According to a collision-limit estimate on r2SCAN-D4//PBE0-D3(BJ), the gas-phase reaction ZrH(OMe)3 → ZrH(OMe)2 + OMe (remark: not checked against measurements) has a log10 of an upper bound on the high-pressure rate constant in s⁻¹ (200 °C) of -33.0, a log10 of an upper bound on the high-pressure rate constant in s⁻¹ (300 °C) of -23.8 and a log10 of an upper bound on the high-pressure rate constant in s⁻¹ (400 °C) of -17.4. At the ωB97M-V//ωB97X-D3(BJ) level, the gas-phase dissociation InMe(tBu)⁻ → InMe⁻ + tBu (remark: not checked against measurements) shows a dissociation energy at 0 K of 1.90 eV. According to ωB97M-V/C-PCM//B3LYP-D4, germanium–hydrogen bond cleavage by HF in aqueous media for germanium modeled as a GeH(GeH3)2–H cluster (no further explicit waters, etchant at 1 mol/L, direct path with no adduct) (remark: this method missed its lab check) has a Gibbs energy of the reactant complex relative to the separated reactants (25 °C) of 30.6 kJ/mol, a Gibbs energy of the transition state relative to the separated reactants (Ge-F forms, Ge-H breaks and H transfer, 25 °C) of 183.3 kJ/mol and a Gibbs energy of the product complex relative to the separated reactants (25 °C) of -10.7 kJ/mol. According to r2SCAN + Landauer transport, the fcc Cu Σ11 (113)[1-10] symmetric tilt GB with Ni at the boundary (on Cu sites, solute coverage 1.18 atoms/nm²) (remark: this method missed its lab check on pure metals' clean boundaries; the solute hardly binds there; the solute's site lies off the boundary plane; may not be converged) has a specific resistance added to the clean boundary's of 0.016 fΩ m², a specific resistance of 0.0811 fΩ m², a mean electron reflection probability of 8.42 % and a Landauer conductance per area of 1.038 ×10¹⁵ S/m². According to r2SCAN-D4//ωB97X-D3(BJ), the gas-phase reaction Ru(dmbd)(CO)2 + Si(NH2)(OSiH3)3 → RuH(NHSi(OSiH3)3)(dmbd)(CO)2 (second reactant: a molecular model of an amino group on oxide; surface modeled: silicon oxynitride; dmbd: 2,3-dimethylbutadiene) (remark: not checked against measurements) has an activation enthalpy at 298 K (from separated reactants, singlet path) of 53.8 kJ/mol. According to DD-RSH-CAM, interstitial F (F_i) in cristobalite-like GeSe2 (I-42d) (remark: a lower state may be missing; this method missed its lab check) has a highest stable charge of 1 e and a lowest stable charge of -1 e. At the r²SCAN level, the Σ3 [1-10] (11-1)/(-1-15) asymmetric tilt boundary in fcc silver (remark: a lower structure may exist; may depend on the cell's size; the boundary is a wide layer) shows a shortest Ag-Ag distance of 2.72 Å. According to r2SCAN+rVV10, a surface O atom (bonded to Ga, Zn and In, and to In of the adsorbate; 1.8 Å below the adsorbate-free surface's top heavy atom) beside intact adsorbed InCl3 on clean amorphous InGaZnO4 surface (coverage 0.86 × 10¹⁴ cm⁻²) (remark: one small patch, and a learned potential made the glass) has a bond length O-Ga of 1.89 Å, a bond length O-Zn of 2.01 Å, a bond length O-In of 2.33 Å and a bond length O-In (to the adsorbate) of 2.21 Å. According to PBE0-D3(BJ)//ωB97X-D3(BJ), the gas-phase abstraction Ir(EtCp)(cod) + H → Ir(cyclo[CH2CH2CHCHCH2CHCHCH])(EtCp) + H2 (cod: 1,5-cyclooctadiene) (remark: the same calculation in ωB97M-V missed its lab check on transition metals' reaction enthalpies) has a reaction enthalpy at 298 K of -47.5 kJ/mol. At the DLPNO-CCSD(T)/CBS//B3LYP-D4 plus ωB97M-V/SMD solvation level, the process H2O2 + GeH(GeH3)(SiH3)2 → H2O + GeH(GeH3)(SiH3)(OSiH3) in the aqueous phase (undissociated solutes at 1 mol L⁻¹ in pure water, no explicit solvent molecules) (remark: checked against only a few measurements) shows a Gibbs energy of reaction at 25 °C of -418.0 kJ/mol. At the HSE06 level, interstitial Au in GeSi3 (P-4m2) (an ordered alloy) (remark: a lower state may be missing; a charge may not be stable; this method missed its lab check) shows a lowest stable charge of -1 e. At the B3LYP-D4/C-PCM level, the aqueous cleavage of the Ti-N bond of Ti(OOH)(OH)2-NHTi(OH)3 (a cluster model of titanium nitride in peroxide) by HF with H3O⁺ (3 further explicit waters, etchant at 1 mol/L, its parts already together, a path on which the metal first binds the new group) (remark: this method missed its lab check; rough, as its top isn't a saddle; the metal has fewer neighbors than in many solids, so may react far more easily than its film; the metal may hold too few waters; ωB97M-V's barriers on metals are below measured ones; forms with a further bridge, which can be much lower, were left out) shows a Gibbs energy rise at 25 °C (between the two points that set ωB97M-V's barrier) of 12.9 kJ/mol. At the ωB97M-V//ωB97X-D3(BJ) level, the gas-phase dissociative ionization e⁻ + SiH2(CO) → SiH(CO) + H⁺ + 2 e⁻ (remark: not checked against measurements) shows a thermochemical threshold energy at 0 K of 16.42 eV. At the TASK level, C_i near the SiO2/4H-SiC interface, polar (0001) and (000-1) faces (0.9 Å into amorphous SiO2 from interface 2 (C face, (000-1), of 4H-SiC), bonded to 2 O + 1 Si at charge +1 and to 2 O + 2 Si at charge -2) (remark: one site in one model; one charge is only metastable; includes a wider rearrangement of the stack; the defect moves or rebonds away from this site; its depth differs with its charge; the same calculation in HSE06 missed its lab check) shows a transition level above valence band of 4H-SiC (0/-1) of 3.01 eV. According to RPBE ΔSCF on r2SCAN+rVV10 geometries, an N atom (bonded to 2 C and Hf, and to Mo of the surface; one of 3 alike) of intact adsorbed HfCp(NMe2)3 on bare Mo(110) (coverage 0.89 per nm²) (remark: its lab check passed, but had no case like this) has a core-level N 1s binding energy (from the Fermi level, calibrated to one measured line) of 398.92 eV. At the PBEsol level, interstitial N (N_i) in cubic Nb (Im-3m) (remark: not checked against measurements) shows a formation energy relative to that of N's most stable site of 0.00 eV.